{"formula": "Pd₅Ge₃", "sg": "C2/c, monoclinic", "xc": "r²SCAN", "mean Bader basin volume (Pd) [Å³]": 16.3, "mean Bader basin volume (Ge) [Å³]": 14.0}
{"formula": "CsIO₃", "sg": "Pmn2₁, orthorhombic", "xc": "r²SCAN", "elastic constant (C44) [GPa]": 15.8, "elastic constant (C55) [GPa]": 11.4, "elastic constant (C66) [GPa]": 18.5}
{"formula": "NpMnSe₄", "sg": "P2/m, monoclinic", "xc": "HSE", "remark": "HSE06 closes the semilocal gap, though in our runs on magnetic salts it nearly always widened so narrow a gap, so its electrons may have settled in another state", "calculated band gap [eV]": 0.0}
{"formula": "AgNa₂SbCl₈", "sg": "P2/m, monoclinic", "xc": "r2SCAN+rVV10", "energy above hull [meV/atom]": 81, "cohesive energy [eV/atom]": 2.79, "density [g/cm³]": 2.94, "formation energy with spin-orbit coupling [eV/atom]": -1.226}
{"formula": "Zr6RuIr", "sg": "I4/mmm", "xc": "r²SCAN", "nearest neighbours (Zr–Ir) [Å]": 2.84, "nearest neighbours (Zr–Ru) [Å]": 2.84, "nearest neighbours (Zr–Zr) [Å]": 3.13}
{"formula": "Zn₂PdZr", "sg": "Pmmn, orthorhombic", "xc": "r²SCAN", "elastic constant (C11) [GPa]": 210, "elastic constant (C12) [GPa]": 89.5, "elastic constant (C13) [GPa]": 68.4, "elastic constant (C22) [GPa]": 182, "elastic constant (C23) [GPa]": 122, "elastic constant (C33) [GPa]": 177}
{"formula": "CuBaP", "sg": "Cmcm, orthorhombic", "xc": "r2SCAN+rVV10", "sunlight absorbed by an opaque piece [%]": 68, "daylight through a 10 nm film [%]": 56, "width of hyperbolic range [eV]": 0.00, "mean interband ε2 from 800 to 2500 nm": 5.3}
{"formula": "Ac2TcO5", "sg": "I4/m", "xc": "r²SCAN", "electron density of states mass [m_e]": 6.7, "effective density of conduction states at 300 K [per cm³]": 4.4e+20, "distance to the next conduction band [eV]": 0.41, "hole mass [m_e]": 4.7, "hole density of states mass [m_e]": 14, "effective density of valence states at 300 K [per cm³]": 1.3e+21}
{"formula": "AlIr₂Sc", "sg": "Fm-3m, cubic", "xc": "r²SCAN", "mean Bader charge (Sc) [e]": 1.61, "mean Bader charge (Ir) [e]": -1.85, "mean Bader charge (Al) [e]": 2.09}
{"formula": "La7Ir2Sn2", "sg": "Imm2", "xc": "r²SCAN", "magnetisation [T]": 0.074, "spin polarisation at Fermi level [%]": 34}
{"formula": "C₁₀H₉N₃O₄", "sg": "P-1, triclinic", "xc": "r2SCAN+rVV10", "energy above hull [meV/atom]": 316, "cohesive energy [eV/atom]": 5.00, "density [g/cm³]": 1.66}
{"formula": "ReLi₆O₆", "sg": "P-1, triclinic", "xc": "r²SCAN", "energy above hull [meV/atom]": 21, "cohesive energy [eV/atom]": 4.69, "density [g/cm³]": 4.43, "formation energy with spin-orbit coupling [eV/atom]": -2.066}
{"formula": "Rh5Ir", "sg": "Cmmm", "xc": "r²SCAN", "calculated band gap with spin-orbit coupling [eV]": 0.00}
{"formula": "GaY₃Te₆", "sg": "Cmc2₁, orthorhombic", "xc": "r2SCAN+rVV10", "electrons per atom (filled shells, Y 4d)": 1.8, "electrons per atom (filled shells, Ga 4s)": 1.2, "band centre from the valence band top (filled shells, Ga 4s) [eV]": -7.11, "electrons per atom (filled shells, Ga 4p)": 1.9, "electrons per atom (filled shells, Te 5s)": 1.7, "band centre from the valence band top (filled shells, Te 5s) [eV]": -10.72}
{"formula": "Sn₂Pd₃As", "sg": "Cmc2₁, orthorhombic", "xc": "r²SCAN", "reflectance (450 nm) [%]": 55, "reflectance (550 nm) [%]": 59, "reflectance (633 nm) [%]": 58, "reflectance (650 nm) [%]": 59}
{"formula": "CsMgPdF6", "sg": "Imma", "xc": "r2SCAN shifted to the HSE06 gap", "calculated onset above band gap [eV]": 0.14, "onset of direct absorption at 10 per μm [eV]": 3.25, "direct absorption at 589 nm [per μm]": 0.00, "efficiency of an ideal solar cell 0.5 μm thick by direct absorption [%]": 4.6}